Computed values

a (101̄2)-oriented LaCuSn surface in P6₃/mmc, No. 194 was studied in DFT (r2SCAN), where its surface energy per unit area equals 0.94 J/m^2.